We ran HSE06 on the (100) surface of Ba$_2$ThAg$_2$Se$_5$ (barium thorium silver selenide) (space group C2/m) (film thickness 19.0 Å) and found that its ⟨d$_{NN}$⟩ is 2.779 Å, its extent of the slab's atomic coordinates along the surface normal is 17.11 Å and its shortest nearest-neighbor distance is 2.593 Å. We ran PBEsol on BaCa$_4$Zn intermetallic (space group P4/mmm) and found that its bulk modulus is 19 GPa. We ran rVV10 on the (100) surface of TiSiNbGe3 (space group C2) (8.6 Å film) and found that its DOS within ~0.2 eV of E$_F$ is 0.582 states/eV per atom. We ran HSEsol on a (001) thin film of Hf$_2$O (hafnium oxide) (with a thickness of about 8 Å) and found that its calculated bandgap is 0.0 eV. When the (110) surface of FeCo$_2$Pt$_5$Ni$_2$ intermetallic (space group P4/mmm) (film thickness 7.6 Å) is calculated with BEEF-vdW (remark: doubtful: it includes the strain energy of another functional's geometry), the surface formation energy is 2.1 J/m2. When TaMoRuRh$_5$ intermetallic (space group Amm2) is calculated with HSE06, the calculated bandgap is 0.0 eV. We ran rMS-RPBEl on a neutral C vacancy (next to 6 Hf) in Hf3Zr2C4N (space group R-3m) (30-atom cell) and found that its DOS within ~0.4 eV of E$_F$ is 0.204 states/eV per atom. When a sheet of Hf2ZrTi2S10 (space group C2/m) (2 layers) is calculated with HSE06+D3(BJ), the ionization potential is 6.7 eV. When a (100)-oriented BRh$_3$Sn surface (space group I4/mcm) (film thickness 11.4 Å) is calculated with HSE06, the vacuum work function is 4.3 eV. We ran SevenNet-0 (machine-learned potential) on CsRhSe$_2$ (cesium rhodium selenide) (space group P$\bar{3}$m1) and found that its elastic stiffness constant C$_{44}$ is 14.02 GPa, its Poisson's ratio (Hill) is 0.340, its polycrystalline longitudinal elastic wave velocity v$_l$ is 3.498 km/s, its polycrystalline transverse sound velocity is 1.723 km/s and its Debye temperature derived from elastic moduli is 191.6 K. We ran LDA on AlC$_3$Ta$_4$ MAX phase and found that its DOS within ~0.4 eV of E$_F$ is 0.317 states/eV per atom. We ran r²SCAN on Nb substituting for Co in CsCl-type CoSi (space group Pm-3m) (1 in 16) and found that its DOS within ~0.4 eV of E$_F$ is 0.264 states/eV per atom, its DOS spin polarization near E$_F$ is 0.81 %, its total magnetic moment per cell is 11.89 μB and its largest local magnetic moment (spin contribution) is 0.982 μB. When As$_4$Br$_4$S$_3$Se (space group Cm) is calculated with r2SCAN+D3(BJ), the electron effective mass m* is 0.44 m0. When the (010) surface of V$_3$Mo$_3$Al intermetallic (space group P$\bar{1}$) (film thickness 11.3 Å) is calculated with PBEsol, the vacuum work function is 4.3 eV. We ran PBEsol on Au4Cu2Li2Zn (space group C2/m) and found that its heat of formation is -0.3 eV/atom. When O$_{\mathrm{i}}^{0}$ in AgIn$_4$AlSe$_8$ (silver indium aluminum selenide) (space group P$\bar{4}$2m) (supercell size: 28 atoms, reference: pure elements) is calculated with r2SCAN+D4, the defect formation energy is -1.2 eV. We ran PBEsol on the (11-20) surface of V2CoNi2Si4 (space group P3m1) (7.5 Å film) and found that its surface formation energy is 2.0 J/m2. When a neutral F vacancy in Ca3SnF2 (space group Cmcm) (24-atom cell) is calculated with RS-DDH, the calculated widest gap in the density of states around E$_F$ is 0.930 eV, the calculated energy of the lowest unoccupied state relative to the highest occupied state is 0.930 eV, the total magnetic moment per cell is 1 μB and the largest local magnetic moment (spin contribution) is 0.039 μB. When V$_{\mathrm{C}}^{0}$ in Ca$_2$Ni$_2$GaC (calcium nickel gallium carbide) (space group Immm) (24-atom simulation cell) is calculated with HSE06, the DOS within ~0.4 eV of E$_F$ is 0.354 states/eV per atom. We ran WC on Nb$_2$RhAl$_3$ intermetallic (space group P6$_3$/mmc) and found that its DOS within ~0.4 eV of E$_F$ is 0.597 states/eV per atom. When W$_{\mathrm{Hf}}^{0}$ (site 2 of 3) in Hf$_3$Ti$_2$W$_3$C$_4$ (hafnium titanium tungsten carbide) (space group P3m1) (48-atom simulation cell) is calculated with r²SCAN, the mean outward displacement of first-shell atoms from the defect site is -0.061 Å. When the (100) surface of GdTe2 (space group P4/nmm) (8.8 Å film) is calculated with r²SCAN, the ionization potential is 5.1 eV. When Tl substituting for In in BiInO3 (space group R3c) (1 in 8) is calculated with DSH, the calculated widest gap in the density of states around E$_F$ is 4.436 eV and the calculated energy of the lowest unoccupied state relative to the highest occupied state is 4.436 eV. We ran B3PW91 on V$_{\mathrm{O}}^{0}$ (site 6 of 6) in CdZn$_5$O$_6$ (cadmium zinc oxide) (space group Cm) (24-atom simulation cell) and found that its calculated widest gap in the density of states around E$_F$ is 2.090 eV and its calculated energy of the lowest unoccupied state relative to the highest occupied state is 2.090 eV.